With r2SCAN, we obtain for a (11-20)-oriented surface of Ti4InC2P (space group P-6m2, hexagonal) (6.2 Å slab) an E_vac − EF of 3.74 eV.
Calculations on Ca2LaZn3 (space group P4/mmm, tetragonal) with PBEsol yield a N(E) within ~0.2 eV of EF of 0.772 states/eV per atom, a Voigt–Reuss–Hill shear modulus of 24.66 GPa, a Young's modulus E in the Hill approximation of 61.48 GPa, a C11 of 61.02 GPa, a C12 of 29.78 GPa and a C13 of 29.67 GPa.
With PBEsol, we obtain for a (110)-oriented surface of MgYPt2 (space group P4/mmm, tetragonal) (9.8 Å slab) a surface formation energy of 1.14 J/m².
Calculations on a silicon atom occupying an aluminum lattice site (Si_Al) in CePd2Al3 (space group P6/mmm, hexagonal) (x_Si = 16.7%) with PBEsol yield an a-axis length of 5.358 angstrom, a unit-cell edge length c of 4.175 angstrom, an average distance from the dopant site to its 8 nearest neighbors of 2.624 angstrom and a change in average atomic volume of -1.545 %.
Calculations on a bromine atom occupying a sulfur lattice site (Br_S) (site 1 of 3) in GeS2 (space group Fdd2, orthorhombic) (sublattice concentration 1/24) with DD-r2SCANH yield a calculated E_LUMO − E_HOMO of 2.369 eV, a net spin magnetic moment per cell of 1 Bohr magnetons and a largest atomic spin magnetic moment of 0.234 Bohr magnetons.
With r2SCAN, we obtain for rhombohedral BaTiO3 (space group R3m, rhombohedral) (remark: doubtful: two programs disagree under PBEsol) a Voigt–Reuss–Hill shear modulus of 53.70 GPa, a Young's modulus E in the Hill approximation of 139.4 GPa, a Poisson's ratio (Voigt–Reuss–Hill average) of 0.298, a longitudinal wave speed cL in a polycrystal of 5.600 km s⁻¹, a transverse acoustic velocity vT in polycrystalline form of 3.006 km s⁻¹ and a Debye temperature from elastic constants of 424.6 K. When BaTiO3 (P4mm) is measured, the Young's modulus is 110 GPa, the longitudinal speed of sound is 5.5 km/s and the transverse speed of sound is 2.9 km/s. When BaTiO3 (tetragonal, P4mm) is measured, the shear modulus is 67 GPa (293 K, polycrystal average from single-crystal data) and the Poisson's ratio is 0.332 (polycrystal, 293 K).
Calculations on a (100)-oriented surface of Cs2Sb (space group Pnma, orthorhombic) (16.0 Å slab) with PBEsol yield a VBM depth below vacuum of 1.49 eV.
Calculations on neutral antisite chromium on the silicon sublattice (Cr_Si) in CeCr2CSi2 (space group P4/mmm, tetragonal) (24 atoms/cell) with HSE03 yield a N(E) within ~0.4 eV of EF of 0.696 states/eV per atom.
With HSE06, we obtain for Sr2IrPtSn4 (space group Amm2) a formation energy per atom of -0.71 eV/atom.
Calculations on a (100)-oriented surface of NaZnAsO4 (space group I-4, tetragonal) (7.7 Å slab) with SevenNet-l3i5 (machine-learned potential) yield a surface formation energy of 0.59 J/m².
With r2SCAN, we obtain for the (110) surface of Al2GeSe (space group I-42d) (8.1 Å film) a calculated minimum vertical band gap of 1.184 eV.
With r2SCAN, we obtain for a neutral Hf-on-Ge antisite (6-fold site) in Hf2ZrFe4Ge4 (space group C2/m) (33-atom cell) a mean outward relaxation of the nearest neighbours around the defect of 0.089 angstrom.
Calculations on a (110)-oriented surface of La3InGe (space group Fmmm, orthorhombic) (11.6 Å slab) with LDA yield an E_vac − EF of 3.26 eV.
With MACE-MPA-0 (machine-learned potential), we obtain for Cd2Sc3Ag (space group P4/mmm, tetragonal) a C44 of 52.92 GPa, a Poisson's ratio (Voigt–Reuss–Hill average) of 0.290, a longitudinal wave speed cL in a polycrystal of 4.286 km s⁻¹, a transverse acoustic velocity vT in polycrystalline form of 2.330 km s⁻¹ and a Debye temperature from elastic constants of 277.7 K.
Calculations on Au2Zn2Al (space group Cmc21, orthorhombic) with HSE12 yield a calculated VBM–CBM gap of 0.00 eV.
Calculations on Na3TeF (space group Pm-3m, cubic) with WC yield a longitudinal wave speed cL in a polycrystal of 4.104 km s⁻¹, a transverse acoustic velocity vT in polycrystalline form of 2.474 km s⁻¹ and a Debye temperature from elastic constants of 297.5 K.